Simulation summary

36H-SiC (space group P3m1) (+2.25% shear strain between [0001] and [11-20]) was studied in HSE06, where its theoretical VBM–CBM gap equals 2.59 eV. In experiments on unstrained SiC (8H, P63mc), the band gap is 2.86 eV (indirect, exciton gap).
Within HSE06, Cu2HgGeS2Te2 (space group C2, no. 5) is found to have a theoretical VBM–CBM gap of 0.66 eV.
C6H18N8O6S2 (space group P-1, no. 2) (biaxially strained by -1.2% in the (001) plane) was studied in HSE06+D3, where its theoretical VBM–CBM gap equals 4.31 eV.
Within SG4, VWIr10 (space group Imm2, no. 44) is found to have a theoretical VBM–CBM gap of 0.00 eV.
RbAuF6 (space group R-3, no. 148) was studied in HSE06, where its theoretical VBM–CBM gap equals 4.57 eV.
ZnGaAsS (space group R3m, no. 160) (under biaxial strain of +1.6% in the (0001) plane, other dimensions fixed) was studied in r²SCANh, where its theoretical VBM–CBM gap equals 1.81 eV.
Within HSE06+D3, C6N6O3 (space group P21, no. 4) (at p = 6 GPa) (remark: doubtful: it relaxed to a cell whose proportions differ from the given one's by over 8%) is found to have a theoretical VBM–CBM gap of 3.55 eV.
Within PBEsol+DMFT, MgCoPb (space group P4/nmm) is found to have a theoretical VBM–CBM gap of 0.00 eV.
CBr4N2S3 (space group Pna21) (at 3 GPa) was studied in HSE06+D3(BJ), where its theoretical VBM–CBM gap equals 2.12 eV.
TiNbTe (space group P4/nmm, no. 129) (constrained to the TiNbSe lattice) was studied in rev-vdW-DF2, where its theoretical VBM–CBM gap equals 0.00 eV.
MnRh2Ga (space group Fm-3m) was studied in r2SCAN, where its theoretical VBM–CBM gap equals 0.00 eV.
Within LDA, MnAu6Ag2 (space group C2/m, no. 12) (biaxially strained by +2.4% in the (100) plane) is found to have a theoretical VBM–CBM gap of 0.00 eV.